CuAuAgIn (space group P42/mmc) / HSE06 hybrid DFT / calculated band gap 0.00 eV
Mg2Zn3S2Te3 (space group R3m) / PET-OMat-S (machine-learned potential) / lowest optical phonon at the zone centre (negative if imaginary) 16.73 cm⁻¹
YZrSnC (space group P-3m1, No. 164) / r2SCAN meta-GGA (remark: doubtful) / resistivity at 300 K 46.0 μΩ cm
hafnium titanate (space group I41md, No. 109) / DFT-LDA / calculated band gap 2.35 eV [measured: HfTiO4 (orthorhombic, Pbcn): optical gap = 3.42 eV (nanostructure, nanocrystalline sputtered film, allowed indirect transition, optical transmission)]
CuGaCl4 (space group I-4, No. 82) / DFT (PBEsol) / electron effective mass 0.50 m_e
tellurium disulfide (space group R-3m, No. 166) / r²SCAN+D3(BJ) / lowest optical phonon at the zone centre (negative if imaginary) 40.31 cm⁻¹
Sr2PBr (space group I41/amd) / DFT (PBEsol) / electron effective mass 0.36 m_e
TaNiCuAl (space group F-43m, No. 216) / HSE06 hybrid DFT (remark: without LO-TO splitting) / highest zone-center phonon 289 cm-1
Mg3ZnO4 (space group P4/nmm, No. 129), -1.5% (001) biaxial strain / rigid-ion Morse (force field) / energy relative to the unstrained cell 4.665 meV/atom / mean in-plane stress, positive in tension -5.507 GPa
Ge2SeTe (space group I-42d, No. 122) / PET-OMat-S (machine-learned potential) / volume 33.0 Å³/atom
In2GaBSb4 (space group Pmm2, No. 25) / DFT (PBEsol) / volume 28.4 Å³/atom
Cs3NbSe3Te (space group R3m, No. 160) / vdW-DF3-opt2 / hole mass (harmonic mean over directions) 1.589 m_e
MoNi5 (space group P-62m, No. 189) / PET-OMat-S (machine-learned potential) / formation energy -0.06 eV/atom
Si3C (space group P-4m2, No. 115), -0.8% (001) biaxial strain / r2SCAN meta-GGA (remark: doubtful) / resistivity times mean free path, ρλ (along c) 121.6 10⁻¹⁶ Ω m²
Zn2SnGeN4 (space group I-4, No. 82) / PBEsol0+SOC / calculated band gap 2.63 eV
BaIrGeO6 (space group P312, No. 149) / HSE06 hybrid DFT (remark: not the ground state) / formation energy -1.53 eV/atom
LaCu2Ag3 (space group P6/mmm, No. 191) / r2SCAN meta-GGA / resistivity times mean free path, ρλ (along c) 7.452 10⁻¹⁶ Ω m²
Pb3ZnS3Te (space group Pm, No. 6) / rMS-RPBEl / formation energy -0.35 eV/atom
Zr2IrCo3 (space group R-3m, No. 166) / PET-OMat-S (machine-learned potential) / lowest optical phonon at the zone centre (negative if imaginary) 70.52 cm⁻¹
BeZnO2 (space group I-42d, No. 122), +0.5% (100) biaxial strain / DFT (PBEsol) / volume 9.0 Å³/atom
Ba4RhAsBrCl (space group P2/m, No. 10), ε_[010] = +1%, uniaxial / r2SCAN meta-GGA / calculated smallest direct gap 1.273 eV
W3Nb (space group Pmm2) / SevenNet-0 (machine-learned potential) / lowest optical phonon at the zone centre (negative if imaginary) 65.63 cm⁻¹
Si4GeC3 (space group P-43m, No. 215) / PET-OMat-S (machine-learned potential) / energy of mixing from SiC and SiGe in the F-43m structure 379.9 meV/atom
BaSrCd2Zn2 (space group P-3m1), on the lattice of BaSrAg2Zn2 / WC (remark: doubtful) / density of states within about 0.2 eV of the Fermi level 0.761 states/eV per atom
GaVO4 (space group I-4) / HSE06 hybrid DFT / calculated band gap 5.10 eV
Ca2Pd2Zn (space group Immm, No. 71) / optB88-vdW (remark: doubtful: it includes the strain energy of another functional's geometry) / formation energy -0.76 eV/atom
Cs4RbCuO2Te (space group P4/mmm) / DFT (PBEsol) (remark: doubtful) / static dielectric constant 11.1
KLi2As (space group Pmmn, No. 59) / HSE06 hybrid DFT / highest zone-centre vibration of the computed cell 449.3 cm⁻¹
CsRbCdZn2O4 (space group Cm, No. 8) / DD-RSH-CAM / calculated band gap 4.07 eV
W4SeTe7 (space group Cm, No. 8) / r²SCAN+rVV10 (remark: doubtful) / hole mass (harmonic mean over directions) 1.254 m_e
Zr2InN MAX phase, ε_[0001] = +0.75%, uniaxial / HSE06 hybrid DFT (remark: without LO-TO splitting) / highest zone-center phonon 528 cm-1
HgZn3SeTe3 (space group R3m, No. 160) / GW (G0W0@r²SCAN) / calculated band gap 0.73 eV